{"formula": "PtAl2", "sg": "Fm-3m, cubic", "case": "Li impurity, Δμi ≤ 0 and vacancy E_f ≥ 0 as the only bounds on the rich limits, no limits from other compounds", "xc": "PBEsol on r2SCAN geometries", "remark": "the same calculation in r2SCAN missed its lab check", "activation energy for Al-vacancy-mediated diffusion at equilibrium under Pt-rich conditions, referenced to the most stable site [eV]": 2.12, "equilibrium activation energy Q for diffusion via Al vacancies in the Al-rich limit, measured from its lowest-energy site [eV]": 3.51}